Crystal & Space group & Case & Method & Remark & Result \\
\hline
orthorhombic ordered Na₀.₅Li₀.₅O & No. 63 & - & r2SCAN meta-GGA & doubtful & m_h* (harmonic average over directions) 1.893 mₑ \\
rhombohedral Be₄SeO₇ & No. 146 & - & AK13 & - & m_h* (harmonic average over directions) 3.076 mₑ \\
trigonal cesium thallium telluride (CsTlTe) & No. 156 & - & DFT-LDA & - & m_h* (harmonic average over directions) 1.079 mₑ; G_Hill 6.78 GPa; aggregate Young's modulus Y (VRH) 18.26 GPa; C11 31.79 GPa; C12 12.29 GPa \\
tetragonal cesium lithium mercury selenide (CsLiHgSe₂) & No. 119 & - & HSE12s & - & m_h* (harmonic average over directions) 0.450 mₑ \\
Ca2MnBr6 & C2/m & sheet, 2 layers & rVV10 & doubtful & m_h* (harmonic average over directions) 1.038 mₑ \\
tetragonal rubidium lithium cadmium telluride (RbLiCdTe₂) & No. 119 & - & MS-PBEl & doubtful & m_h* (harmonic average over directions) 0.644 mₑ \\
triclinic HgHI & No. 1 & two-dimensional crystal, N = 2 layers & r²SCAN+D3(BJ) & doubtful & m_h* (harmonic average over directions) 4.091 mₑ \\
triclinic ZrSOI₂ & No. 2 & - & r²SCAN+D3(BJ) & - & m_h* (harmonic average over directions) 1.354 mₑ; ZrS₂I₂–ZrO₂I₂ mixing energy (P-1 endmembers as reference) -75.61 meV atom⁻¹ \\
Rb2MnHgCl6 & R-3 & - & HSE06 hybrid DFT & not the ground state; doubtful & m_h* (harmonic average over directions) 0.577 mₑ \\
orthorhombic ZrGeSSe₃ & No. 36 & - & rev-vdW-DF2 & - & m_h* (harmonic average over directions) 0.555 mₑ \\
monoclinic ordered Hf₀.₅Zr₀.₅SSe & No. 6 & - & r²SCAN+D3(BJ) & - & m_h* (harmonic average over directions) 0.334 mₑ \\
monoclinic ordered MoSe₀.₅Te₁.₅ & No. 12 & - & DFT-LDA & - & m_h* (harmonic average over directions) 2.378 mₑ \\
triclinic As₂OS₂ & No. 1 & two-dimensional crystal, N = 2 layers & HSE06+D3 & doubtful & m_h* (harmonic average over directions) 1.801 mₑ \\
monoclinic ordered Cs₂As₀.₅P₂.₅ & No. 8 & - & DFT (PBEsol) & - & m_h* (harmonic average over directions) 0.673 mₑ; ω_max(Γ) of the simulation cell 506.0 cm^-1 \\
cubic ordered NbCoSi₀.₂₅Ge₀.₇₅ & No. 215 & - & DFT (PBEsol) & doubtful & m_h* (harmonic average over directions) 0.561 mₑ \\
trigonal platinum silver sulfide (Pt₂AgS₃) & No. 164 & - & TPSS & - & m_h* (harmonic average over directions) 0.589 mₑ \\
triclinic ordered In₀.₅Al₀.₅As₀.₁₂₅P₀.₆₂₅Sb₀.₂₅ & No. 1 & - & r2SCAN meta-GGA & - & m_h* (harmonic average over directions) 0.224 mₑ; In₂Al₂P₃Sb–In₂Al₂As₃Sb mixing energy (Cm endmembers as reference) 5.073 meV atom⁻¹ \\
monoclinic La₄Ag₂As₄SO & No. 8 & - & r2SCAN meta-GGA & - & m_h* (harmonic average over directions) 0.447 mₑ \\
monoclinic Ga₈N₂As₃PSb₂ & No. 5 & - & r2SCAN meta-GGA & - & m_h* (harmonic average over directions) 0.183 mₑ; Ga₄NAs₂Sb–Ga₄NP₂Sb mixing energy (I-42m endmembers as reference) 1.162 meV atom⁻¹ \\
MoTe2 & P-6m2 & sheet, 4 layers & OFR2 & doubtful & m_h* (harmonic average over directions) 2.671 mₑ \\
monoclinic K₂AuIBr₄ & No. 12 & - & r²SCAN+rVV10 & doubtful & m_h* (harmonic average over directions) 0.259 mₑ \\
BaCa3Sb2O & I4mm & - & r2SCAN meta-GGA & - & m_h* (harmonic average over directions) 0.280 mₑ; G_Hill 26.12 GPa; aggregate Young's modulus Y (VRH) 64.11 GPa; C11 91.53 GPa; C12 29.12 GPa; C13 24.15 GPa \\
monoclinic ordered GaSe₀.₅S₀.₅ & No. 6 & - & r²SCAN+rVV10 & - & m_h* (harmonic average over directions) 0.395 mₑ \\
monoclinic SrCaSb₂O₂Se₃ & No. 8 & - & r2SCAN meta-GGA & - & m_h* (harmonic average over directions) 0.316 mₑ; median photon energy of the optical transitions 2.946 eV \\
Ag2TeS3 & Cc & - & DFT (PBEsol) & - & m_h* (harmonic average over directions) 0.763 mₑ \\
MnC2O6 & R-3 & sheet, 1 layer & rVV10 & - & m_h* (harmonic average over directions) 1.395 mₑ; highest spin moment of any atom 2.572 μB \\
orthorhombic beryllium zinc telluride (BeZnTe₂) & No. 26 & - & r2SCAN meta-GGA & - & m_h* (harmonic average over directions) 0.355 mₑ \\
tetragonal silver zinc bromide (Ag₂ZnBr₄) & No. 111 & - & BLYP+U & doubtful & m_h* (harmonic average over directions) 2.494 mₑ \\
Cd2Si2SbPAs2 & C2 & - & r2SCAN meta-GGA & - & m_h* (harmonic average over directions) 0.158 mₑ; G_Hill 33.46 GPa; aggregate Young's modulus Y (VRH) 85.99 GPa; CdSiPAs–CdSiSbAs mixing energy (I212121 endmembers as reference) 3.199 meV atom⁻¹; ν (Hill average) 0.285; polycrystalline P-wave velocity 4.762 km/s \\
monoclinic BaHfAs₂O₈ & No. 12 & - & mBEEF & doubtful & m_h* (harmonic average over directions) 4.074 mₑ \\
tetragonal ordered BeSn₀.₅Si₀.₅P₂ & No. 82 & - & r²SCAN+rVV10 & - & m_h* (harmonic average over directions) 0.269 mₑ \\
Al4Se3SCl4 & P3m1 & - & r²SCAN+D3(BJ) & - & m_h* (harmonic average over directions) 1.285 mₑ; G_Hill 14.58 GPa; aggregate Young's modulus Y (VRH) 36.75 GPa; C11 84.02 GPa; C12 24.87 GPa; C13 5.63 GPa \\